When Sc3BiSbTe in C2 is calculated with SOGGA (remark: doubtful: it includes the strain energy of another functional's geometry), the formation energy per atom is -0.96 eV atom⁻¹.
We ran DFT (r2SCAN) on the point defect V_Bi^0 (7-fold site) in LiBi4Nb3O14 in C2/c (44-atom host supercell, chemical potentials taken from the elemental phases) and found that its E_form is 5.73 eV.
When the (001) surface of rock-salt CrN in Fm-3m (4.1 Å film) is calculated with DFT (LDA) (remark: not the ground state; doubtful), the WF is 4.49 eV.
We ran r2SCAN+rVV10 on BaPbTiSnO6 in Pmmm and found that its formation energy per atom is -2.60 eV atom⁻¹.
We ran PET-OMat-S (machine-learned potential) on HfZr2Fe2Co7 in C2 and found that its atomic volume is 13.3 A^3/atom.
We ran DFT (r2SCAN) on a thin film exposing the (001) face of In2HfO5 (ca. 11 Å thick, in the ordered crystal's own setting, outermost In sites occupied by Ga) and found that its ionization energy is 7.12 eV.
We ran DFT (r2SCAN) on Sr2Ag2NiO2Se2(100) surface in I4/mmm (film thickness 7.9 Å) and found that its magnetic moment is 0.13 μ_B/atom.
When the point defect Pt_Zn in zinc telluride (sublattice concentration 1/16) is calculated with DFT (r2SCAN) (remark: doubtful), the substitutional energy is 1.97 eV.
When Hf6ZnSn2 in P-62m is calculated with hybrid DFT (HSE06), the density of states within about 0.2 eV of the Fermi energy is 0.569 states/eV per atom.
When Nb substituting for Ti in Zr3TiO8 in P-43m (1 in 4) is calculated with DFT (r2SCAN), the length of lattice vector a is 5.086 Å and the volume change per atom is 0.494 %.
We ran DFT (r2SCAN) on Co2AgSn4 in C2/m and found that its atomic volume is 19.6 A^3/atom.
When Cs2Rb3CuSb2 in R3m is calculated with hybrid DFT (HSE06), the enthalpy of mixing ΔH_mix from the R-3m end members Cs5CuSb2 and Rb5CuSb2 is -10.94 meV/atom.